{"compound": "trigonal BaSi2", "system": "Na at the Ba position (Na_Ba), Na doping level: 5.56%", "method": "DFT (r2SCAN)", "mean density of states in a window of roughly ±0.4 eV centred on EF [states/eV per atom]": 0.286}
{"compound": "LaMo2Si2C", "space_group": "P4/mmm", "system": "N at the C position (N_C), N doping level: 25%", "method": "hybrid DFT (HSE06)", "mean density of states in a window of roughly ±0.4 eV centred on EF [states/eV per atom]": 0.346}
{"compound": "Zr2NiGe2", "space_group": "C2/m", "system": "Pd at the Ni position (Pd_Ni), site fraction 1/6", "method": "DFT-PBEsol", "substitutional energy [eV]": 0.07}
{"compound": "Ta5Nb4Pt(101) surface", "space_group": "P4/mmm", "system": "film thickness 9.6 Å", "method": "OFR2", "vacuum work function [eV]": 3.58}
{"compound": "zincblende MgSe", "system": "Cl at the Se position (Cl_Se), site fraction 1/27", "method": "DFT (r2SCAN)", "cell length a [Å]": 5.946, "⟨dNN⟩ (dopant site, 4-fold coordination) [Å]": 2.689, "per-atom volume change ΔV/V0 [%]": -0.074}
{"compound": "ZnInPS(11-20) surface", "space_group": "R3m", "system": "film thickness 16.0 Å", "method": "DFT-PBEsol", "E_vac − E_VBM [eV]": 5.37}
{"compound": "La3Cu4Al2In2", "space_group": "Fmm2", "method": "PET-OMat-S (machine-learned potential)", "formation energy per atom [eV atom⁻¹]": -0.30}
{"compound": "NaCuMnSe2", "space_group": "Cm", "system": "neutral Se antisite on the Cu site (Se_Cu), 30-atom supercell", "method": "BEEF-vdW", "total spin magnetic moment of the cell [Bohr magnetons]": 1.001, "largest on-site spin moment [Bohr magnetons]": 4.005}
{"compound": "LaCo2", "space_group": "P6/mmm", "system": "(11-20) surface, 5.8 Å film", "method": "DFT (r2SCAN)", "vacuum work function [eV]": 3.01}
{"compound": "Mg4Pt2InAl(11-20) surface", "space_group": "P-6m2", "system": "film thickness 9.0 Å", "method": "DFT-PBEsol", "vacuum work function [eV]": 4.18}
{"compound": "SrPt4B", "space_group": "P6/mmm", "method": "r2SCAN+SOC", "mean density of states in a window of roughly ±0.4 eV centred on EF [states/eV per atom]": 0.496}
{"compound": "In2GaAl3Sb6", "space_group": "P-4m2", "method": "DFT (r2SCAN)", "cell length a [Å]": 4.450, "cell length c [Å]": 18.88}
{"compound": "SnPt3SSe7", "space_group": "P3m1", "system": "neutral Pt-site vacancy (V_Pt) (site 3 of 3), 48-atom supercell", "method": "OFR2", "mean density of states in a window of roughly ±0.4 eV centred on EF [states/eV per atom]": 0.293}
{"compound": "W2CoNi(010) surface", "space_group": "C2/m", "system": "film thickness 5.5 Å", "method": "DFT-PBEsol", "surface energy γ [J/m2]": 2.85}
{"compound": "ScInCrF6", "space_group": "C2", "system": "neutral F interstitial, 27-atom cell", "method": "r2SCAN+rVV10", "total spin magnetic moment of the cell [Bohr magnetons]": 11, "largest on-site spin moment [Bohr magnetons]": 3.305}
{"compound": "Ca5PdAu4", "system": "(110)-oriented film, ca. 8 Å thick, outermost gold exchanged for silver", "method": "DFT (r2SCAN)", "mean density of states in a window of roughly ±0.2 eV centred on EF [states/eV per atom]": 0.588}
{"compound": "Zr4NbGa3(101) surface", "space_group": "I4/mcm", "system": "film thickness 4.7 Å", "method": "DFT (r2SCAN)", "average nearest-neighbour interatomic distance [Å]": 2.706, "film thickness measured between the outermost atomic centers [Å]": 3.398, "closest atom–atom distance [Å]": 2.452}
{"compound": "RuCo5", "space_group": "P-3m1", "system": "Ir substituting for Co (site 4 of 5), 10% Ir", "method": "r2SCAN+rVV10", "mean density of states in a window of roughly ±0.4 eV centred on EF [states/eV per atom]": 0.897, "spin polarisation near the Fermi level [%]": -43.01, "total spin magnetic moment of the cell [Bohr magnetons]": 16.52, "largest on-site spin moment [Bohr magnetons]": 1.984}
{"compound": "La2Au4Ag3", "system": "(001)-oriented film, film thickness ~7 Å, plane indexed on the ordered lattice, Pt replacing the outermost Au atoms", "method": "hybrid DFT (HSE06)", "vacuum work function [eV]": 3.91}
{"compound": "Ta2NbGaN", "space_group": "Cmc2_1", "method": "DFT (r2SCAN)", "mass density [g/cm^3]": 12.47, "average nearest-neighbour interatomic distance [Å]": 2.263, "cell length a [Å]": 3.287, "cell length b [Å]": 10.57, "cell length c [Å]": 8.258, "Ta–neighbour distance averaged over the 2 closest atoms [Å]": 2.161}
{"compound": "TaNbCo3Al3", "space_group": "P4mm", "system": "neutral Ta antisite on the Nb site (Ta_Nb), 32-atom host supercell, chemical potentials taken from the elemental phases", "method": "WC", "remark": "doubtful: it includes the strain energy of another functional's geometry", "energy of formation [eV]": 0.16}
{"compound": "BeSe", "space_group": "P4/nmm", "system": "neutral Be-site vacancy (V_Be), supercell of 64 atoms, under selenium-rich conditions", "method": "r2SCAN+D3(BJ)", "energy of formation [eV]": 1.76}
{"compound": "BaAgSF", "space_group": "P4/nmm", "system": "As at the S position (As_S), site fraction 1/8", "method": "DFT (r2SCAN)", "cell length a [Å]": 4.259, "cell length c [Å]": 9.397, "⟨dNN⟩ (dopant site, 4-fold coordination) [Å]": 2.627, "per-atom volume change ΔV/V0 [%]": 0.987}
{"compound": "ordered Sc4.5Al1.5N", "space_group": "P-3m1", "method": "hybrid DFT (HSE06)", "mean density of states in a window of roughly ±0.4 eV centred on EF [states/eV per atom]": 0.663}